{"formula": "ordered Hf0.5Zr0.5O2", "sg": "Pc", "case": "pair made of lanthanum replacing hafnium and fluorine replacing oxygen, polar orthorhombic phase, Hf and Zr in alternate (001) planes, charge -1, spin 1/2, on the O site with 1 Hf and 2 Zr at a mean 2.11 Å, about C1 symmetry, nucleus: O with 2 Zr at 2.06 to 2.23 Å, 1 Hf at 2.15 Å and 1 La at 2.82 Å, 2.23 Å from the atom with the most spin", "xc": "DD-PBE0 on HSE06 geometries", "isotropic hyperfine parameter a for ¹⁷O [MHz]": -4.37, "anisotropic ¹⁷O hyperfine coupling constant b (A∥ = a + 2b) [MHz]": -4.66, "quadrupolar coupling constant χ of oxygen-17 [MHz]": 1.23, "Voronoi spin population of the atom [electrons]": 0.060}
{"formula": "amorphous ZnSnO3 network", "case": "reaction Zn-O + NH3 → Zn-NH2 + H-O of one molecule with one Zn-O bond, at a 1.91 Å scissile bond chosen as representative, where the attacked zinc has 4 O ligands and the leaving oxygen binds 2 Zn and 1 Sn at 103° and 117° to the bond", "xc": "r²SCAN+rVV10", "remark": "this method missed its lab check on reaction energies; a learned potential made the glass; other bonds change too; the search is unsure in glasses with a metal; includes a lasting rearrangement of the glass", "ΔE_r with respect to the isolated gas molecule and the empty glass host (exothermic if < 0) [eV]": 1.03}
{"formula": "gas-phase reaction AlMeCl2(py) → AlMeCl2 + pyridine", "case": "py: pyridine", "xc": "ωB97M-V//PBE0-D3(BJ)", "remark": "this method missed its lab check", "reaction Gibbs energy, Δ_rG, at T = 700 K and p = 1 bar [kJ/mol]": 21}
{"formula": "zinc-blende InP", "sg": "F-43m", "case": "N on P's site next to S on P's site, charge +1, Cs symmetry", "xc": "RPBE at r²SCAN's lattice", "average N–In bond length (4 bonds of the defect N, 64-site supercell, single k-point) [Å]": 2.264}
{"formula": "sapphire (Al2O3)", "case": "pair made of yttrium replacing aluminum and yttrium replacing aluminum, charge +2, spin 1, about C1 symmetry, nucleus: Y with 8 O at 2.07 to 2.99 Å, part of the defect, 4.27 Å from the atom with the most spin", "xc": "hybrid DFT (HSE06)", "remark": "the isotropic part lacks core polarization", "⁸⁹Y isotropic hyperfine coupling constant [MHz]": -10.4, "⁸⁹Y dipolar hyperfine coupling constant T (A∥ = A_iso + 2T) [MHz]": -1.99}
{"formula": "amorphous HfOF2", "case": "reaction Hf* + 4 F* + 2 SiI4(g) → Hf vacancy + HfF2I2(g) + 2 SiFI3(g) at a top Hf atom (originally bonded to 6 F), 1.39 nm² cell", "xc": "HSE06-D3(BJ)//r²SCAN+rVV10", "remark": "r2SCAN+rVV10 missed its lab check on which materials etch; one site of one small amorphous model", "energy of the overall reaction per atom removed [eV]": 2.24}
{"formula": "Ti2AlC", "sg": "P63/mmc", "case": "F trapped at a vacancy of Al, F next to 3 Ti", "xc": "RPBE on rescaled r²SCAN geometries", "remark": "not checked against measurements", "binding energy of interstitial fluorine to the vacancy excluding ZPE (positive for attraction) [eV]": 1.67, "energy released when the vacancy captures an interstitial F atom (positive if exothermic, with r²SCAN zero-point correction) [eV]": 1.65}
{"formula": "amorphous Ga-Zn-O with Ga:Zn = 2:1", "case": "O atom (neighbours Ga at 1.80 Å (which has 4 O), Ga at 1.85 Å (3 O), Zn at 1.92 Å (4 O); 2.8 Å from the defect) at an O vacancy holding one H (charge -1; as H on metal; the missing O was bonded to 3 Ga; nearest metals Ga at 1.6 Å, Ga at 1.7 Å, Ga at 2.2 Å, Zn at 3.3 Å and Ga at 3.5 Å)", "xc": "HSE06 on r²SCAN geometries", "remark": "such values missed their lab check; a learned potential made the glass; metals trap two of the electrons", "¹⁷O NMR quadrupolar coupling parameter C_Q [MHz]": 4.28, "quadrupolar asymmetry parameter η_Q": 0.32}
{"formula": "rutile (TiO2)", "case": "palladium replacing titanium, charge -2, spin 1, about D2h symmetry, nucleus: Ti with 6 O at 1.86 to 2.03 Å, 3.53 Å from the atom with the most spin, mean of 4 alike", "xc": "hybrid DFT (HSE06)", "remark": "not checked against measurements", "C_Q(⁴⁷Ti) [MHz]": 17.1, "electric field gradient asymmetry parameter": 0.83}
{"formula": "gaseous W(CO)5(py)", "case": "name: pentacarbonyl(pyridine)tungsten", "xc": "binary-encounter-Bethe (BEB) theory on Hartree-Fock orbitals with an ωB97M-V threshold", "remark": "not checked against measurements; its ionization threshold is unsure", "maximum total electron-impact ionization cross section [Å²]": 29.9, "electron energy at the peak of the ionisation cross section [eV]": 84}
{"formula": "amorphous Ga-Zn-O with Ga:Zn = 5:1", "case": "Ga atom (bonded to 4 O; 3.96 Å from the defect) at an O vacancy holding two H (charge +2; as one H on metal and a hydroxyl; the missing O was bonded to 2 Ga and 1 Zn; nearest metals Ga at 1.8 Å, Ga at 2.1 Å, Zn at 2.5 Å, Ga at 2.9 Å and Ga at 3.1 Å)", "xc": "DFT (r2SCAN)", "remark": "not checked against measurements; a learned potential made the glass; without the cell's charged background, about 0.2 eV higher per unit of positive charge; with the core hole its sign may differ", "initial-state Ga 1s core-level binding energy shift relative to the Ga average in the defect-free film [eV]": -0.15, "initial-state Ga 1s core-level binding energy shift relative to the same atom in the defect-free structure [eV]": 0.11}
{"formula": "the aqueous oxidation of the Si-Ge bond of Si(GeH3)3-GeH3 (a cluster model of SiGe) by ClO⁻", "case": "3 further explicit waters, etchant at 1 mol/L, one-step oxidation", "xc": "ωB97M-V/SMD//B3LYP-D4", "remark": "this method missed its lab check", "ΔG_RC relative to isolated reactants (T = 25 °C) [kJ/mol]": 26.1, "Gibbs energy of the transition state relative to the separated reactants (Si-O forms, Ge-O forms, Si-Ge breaks and O-Cl breaks, 25 °C) [kJ/mol]": 74.8, "product-complex free energy at 25 °C, referenced to the free reactants [kJ/mol]": -355.0}
{"formula": "m-HfO2", "case": "pair made of scandium replacing hafnium and carbon replacing oxygen, charge 0, spin 1/2, on the O site with 3 Hf at a mean 2.08 Å, about C1 symmetry, nucleus: C with 1 O at 1.39 Å, 2 Hf at 2.25 to 2.49 Å and 1 Sc at 2.29 Å, part of the defect and with the most spin", "xc": "hybrid DFT (HSE06)", "¹³C hyperfine A-tensor eigenvalue closest to zero [MHz]": -1.14, "principal ¹³C hyperfine coupling constant of intermediate magnitude [MHz]": 8.45, "largest-magnitude principal value of the ¹³C hyperfine tensor [MHz]": 183, "core polarisation term of the ¹³C isotropic HFCC [MHz]": -70.6}
{"formula": "amorphous In-Ga-O with In:Ga = 3:1", "case": "In atom (neighbours O at 2.08, 2.09, 2.11, 2.19 and 2.26 Å; nearest metal In at 3.16 Å; 2.41 Å from the defect) at interstitial H (charge +1; as a hydroxyl; nearest metals In at 2.4 Å, In at 2.4 Å, In at 2.8 Å, In at 2.9 Å and In at 2.9 Å)", "xc": "DFT (r2SCAN)", "remark": "such values missed their lab check, which had only other elements; a learned potential made the glass", "QCC C_Q for In-115 [MHz]": -217, "quadrupolar asymmetry parameter η_Q": 0.48}
{"formula": "clean (10-10) facet of GaN", "case": "ordered monolayer of the carboxylic acid C7HF5O2 (R-COOH → RCOO* + H*, R = pentafluorophenyl, H* on a surface anion), 2.43 molecules/nm², 2 per cell", "xc": "BEEF-vdW on rev-vdW-DF2 geometries", "remark": "not checked against measurements", "monolayer formation energy per molecule from the uncoated substrate and the vapor (negative values favorable) [eV]": -3.46}
{"formula": "reaction AlH3(N(CH3)3)* → AlH2(N(CH3)3)* + H* on Mo(110) precovered with 2.3 acac per nm²", "case": "1.75 nm² cell, acac: acetylacetonate", "xc": "RPBE//rev-vdW-DF2", "remark": "the layer has a lower arrangement that the search missed", "TS energy vs. gas-phase reactant [eV]": -1.20}
{"formula": "amorphous In-Ga-Zn-O (In:Ga:Zn = 1:3:6)", "case": "O atom (bonded to 3 Ga; to 2 Ga and 1 Zn without the defect; 1.95 Å from the defect) at an O vacancy (charge +2; the missing O was bonded to 2 Ga and 1 Zn; nearest metals Ga at 1.6 Å, Ga at 2.0 Å, Zn at 2.4 Å, Ga at 3.3 Å and Zn at 3.3 Å)", "xc": "DFT (r2SCAN)", "remark": "such values missed their lab check; a learned potential made the glass; includes a lasting rearrangement of the glass", "¹⁷O NMR quadrupolar coupling parameter C_Q [MHz]": 6.96, "quadrupolar asymmetry parameter η_Q": 0.51}
{"formula": "otherwise clean Ge(001)-(2×1) surface", "case": "reaction Ga(C2H5)2* → GaC2H5* + H* + C2H4(g) (β-hydride elimination; the group's β H atom goes to a surface Ge atom that is three or more bonds from its site) at the two atoms of one dimer (Ge-Ga(C2H5)2 and Ge-H), lateral cell area of 2.56 nm²", "xc": "r²SCAN+rVV10", "remark": "the surface rearranged as it relaxed", "ZPE correction to E_a [eV]": -0.15, "zero-point energy correction to the reaction energy to the separated products [eV]": -0.16}
{"formula": "reaction of ScBrF2 with HF to form ScF3 and HBr in the gas phase", "xc": "collision-limit rate theory on ωB97M-V//ωB97X-D3(BJ)", "remark": "this method missed its lab check on rates; no saddle was found, and the real rate may be far lower", "log10 per-collision reaction probability (upper bound, 400 °C, high-pressure limit)": -0.1}
{"formula": "AlN(10-10) (bare)", "case": "gain peak (mostly the rock of CH3 bonded to N; the highest in wavenumber of 3 such) in the infrared difference spectrum (after less before, reacting groups only, field normal to the surface, 20 cm-1 line width) of the step Hf(NMe2)4 → Hf(NMe2)3* + NMe2*, A_cell = 0.9 nm²", "xc": "r²SCAN+rVV10", "remark": "not checked against measurements; the product may have lower forms", "ΔI_IR gained per cell (equal-height single line) [km/mol]": 26}
{"formula": "amorphous In-Zn oxide (In:Zn = 2:1)", "case": "O atom (bonded to 2 In and 2 Zn at 1.95 to 2.14 Å), defect-free, quenched sample 8", "xc": "DFT (r2SCAN)", "remark": "such values missed their lab check; a learned potential made the glass", "¹⁷O NMR quadrupolar coupling parameter C_Q [MHz]": 1.34, "quadrupolar asymmetry parameter η_Q": 0.62}
{"formula": "V_O+H complex in a-InYO with In:Y = 5:1", "case": "E_F at the conduction band edge, referenced to half the total energies of O2 and H2", "xc": "HISS", "remark": "a learned potential made the glass; not checked against measurements; some of its traps are shallow in r2SCAN, and may ionise in a larger cell", "standard deviation of the formation energy over sites, charge state -1 [eV]": 0.40}
{"formula": "reaction HCl* → Cl* + H* on Al/Cu-terminated η2-CuAl(001) (axes b < c < a)", "xc": "optB88-vdW//rev-vdW-DF2", "remark": "not checked against measurements", "Δ_rE for separately adsorbed species [eV]": -1.81}
{"formula": "SiClCH3(ads) → SiCH3(ads) + Cl(ads) on C54-TiSi2(131) (Si/Ti termination, a < b < c)", "xc": "optB88-vdW//rev-vdW-DF2", "remark": "not checked against measurements", "Δ_rE for separately adsorbed species [eV]": -0.98}
{"formula": "amorphous In-Ga-Zn oxide (In:Ga:Zn = 1:3:2)", "case": "O atom (neighbours Ga at 1.88 Å (which has 5 O), Ga at 1.92 Å (5 O), Ga at 1.93 Å (5 O), In at 2.39 Å (6 O)), defect-free, quenched sample 8, 1 eV broadening, energy scale calibrated to ZnO's measured peak", "xc": "r²SCAN with half a core hole", "remark": "such values missed their lab check; a learned potential made the glass", "photon energy at which the O K-edge absorption cross section first reaches 0.25 Mb [eV]": 532.74, "centre of gravity of the oxygen K-edge X-ray absorption spectrum over 528–548 eV [eV]": 539.90, "energy position of peak 1 of 3 in the O K-edge X-ray absorption near-edge structure [eV]": 534.6, "O K-edge XAS peak position (peak 2 of 3) [eV]": 538.3, "hν at O K-edge XAS peak 3 of 3 [eV]": 543.7}
{"formula": "InGaZnO4 (space group R3m) doped with 1.4×10²¹ cm⁻³ V on 11.1% of the Zn sites", "case": "ordered uncharged dopants in a crystal with separate gallium and zinc layers, r2SCAN-optimized lattice of the undoped material, spin-orbit effects ignored", "xc": "HSE06 on r²SCAN geometries", "remark": "not checked against measurements", "electron–dopant coupling strength (RMS matrix element × cell volume, Δk = 0.73 Å⁻¹, 1.51 eV from the CB edge) [eV Å³]": 18}
{"formula": "NH2/H-terminated Si(100)-(2×1) (one of each per dimer, all NH2 on the same side of the dimer row)", "case": "C atom (bonded to H, O and 2 C) of intact adsorbed AlMe2(OiPr), surface coverage 0.85 nm⁻²", "xc": "HSE06 ΔSCF on r²SCAN+rVV10 geometries", "remark": "its lab check passed, but had no case like this", "C 1s binding energy (referenced to the vacuum level of the adsorbate-free surface, calibrated to one measured line) [eV]": 290.11}
{"formula": "zinc-blende GaAs", "sg": "F-43m", "case": "Se on As's site next to a vacancy of Ga, charge 0, spin 1, about Cs symmetry, nucleus: As with 4 Ga at 2.45 to 2.47 Å, 4.06 Å from the atom with the most spin, mean of 2 alike", "xc": "hybrid DFT (HSE06)", "remark": "the ground state is unsure", "arsenic-75 quadrupolar coupling constant C_Q [MHz]": 10.8, "electric field gradient asymmetry parameter": 0.77, "Voronoi spin population of the atom [electrons]": 0.041, "s-orbital spin population in the atom's PAW sphere [electrons]": 0.001, "site-projected net spin of p character (PAW sphere) [electrons]": 0.024}
{"formula": "the product complex of the gas-phase ligand exchange SnH2(CH3)2 + AlH3 → SnH3(CH3) + AlH2(CH3)", "case": "singlet", "xc": "r²SCAN-D4//ωB97X-D3(BJ)", "remark": "not checked against measurements", "H_rel (298 K, separated reactants as zero) [kJ/mol]": -60.2}
{"formula": "Zr(CH3C(CH2)CH3)F3* → ZrF3* + CH3C(CH2)CH3* on the Al-terminated D0_23-ZrAl3(110) surface", "xc": "r²SCAN+rVV10//rev-vdW-DF2", "remark": "the same calculation in rev-vdW-DF2 missed its lab check", "forward barrier E_a,fwd, referenced to the adsorbed reactant [eV]": 1.49}
{"formula": "amorphous ZrO2", "case": "reaction Zr-O + H2S → Zr-SH + H-O of one molecule with one Zr-O bond, lowest found in a search over such bonds", "xc": "rev-vdW-DF2 on r²SCAN+rVV10 geometries", "remark": "the same calculation in r2SCAN+rVV10 missed its lab check on reaction energies; a learned potential made the glass; the search is unsure in glasses with a metal", "ΔE_r with respect to the isolated gas molecule and the empty glass host (exothermic if < 0) [eV]": 0.37}
{"formula": "amorphous In-Ga-O with In:Ga = 1:2", "case": "O atom (neighbours Ga at 1.82 Å (which has 4 O), Ga at 1.83 Å (4 O), In at 2.55 Å (5 O); 2.4 Å from the defect) at interstitial H (charge -1; as H on metal; nearest metals Ga at 1.8 Å, In at 2.0 Å, In at 2.1 Å, Ga at 3.0 Å and Ga at 3.6 Å)", "xc": "DFT (r2SCAN)", "remark": "such values missed their lab check; a learned potential made the glass; usually not the lowest form at this charge", "¹⁷O NMR quadrupolar coupling parameter C_Q [MHz]": 6.21, "quadrupolar asymmetry parameter η_Q": 0.48}